[HSE06] PbSb2Te4, sheet: E_vac − E_CBM = 4.18 eV
[r2SCAN] lead(II) oxide, nanosheet: E_vac − E_CBM = 1.73 eV
[PBE] Ge₂SSe, nanosheet: E_vac − E_CBM = 3.35 eV
[RPBE] germanium selenide, nanosheet (remark: doubtful: it relaxed to a cell whose proportions differ from the given one's by over 8%): E_vac − E_CBM = 3.27 eV
[rev-vdW-DF2] SnGeSe₂, nanosheet, uniaxial strain of +1% parallel to the shortest primitive vector (remark: doubtful): E_vac − E_CBM = 3.84 eV
[PBE+rVV10L] Sn₃GeSSe₂Te, nanosheet (remark: doubtful): E_vac − E_CBM = 3.50 eV
[HSE06] gallium nitride, nanosheet: E_vac − E_CBM = 2.68 eV
[PBE] WMoTe₄, nanosheet, strained +0.75% along both in-plane axes: E_vac − E_CBM = 3.60 eV